With DFT-r2SCAN, we obtain for a substitutional rhenium impurity in diamond (carbon) (charge state -1) a Re off-site displacement Δr of 0.01 Å.